{"formula": "AlHMe2 adsorbed on bare Cu(111)", "case": "coverage 1.14 per nm², intact", "xc": "vdW-DF2", "shortest H-Cu bond length between adsorbate and surface [Å]": 1.66}
{"formula": "atomic H adsorbed on Al-terminated θ-CuAl2(001) precovered with 10.9 O per nm²", "case": "1.46 nm² cell", "xc": "rev-vdW-DF2", "remark": "the surface itself rearranges; the layer has a lower arrangement that the search missed; may include a further rebuilding of the surface", "minimum adsorbate–surface H–Cu distance [Å]": 1.56, "minimum adsorbate–surface H–Al distance [Å]": 1.82}